Computed values

DFT (PBEsol) predicts that the close-packed B-type step (triangular microfacet) on the (111) surface of cobalt disilicide (fluorite structure, unreconstructed, terrace ending in a whole Si-Co-Si layer, one layer high, from the vicinal (553) surface with terraces 14.1 Å wide, lowest-energy edge termination in PBEsol at midway chemical potentials, whose least coordinated atom is Co with 6 neighbours, stoichiometric) (remark: the same calculation in r2SCAN+rVV10 missed its lab check) has an E_step per period along the step of 649 meV and a step line energy of 172.8 meV/Å.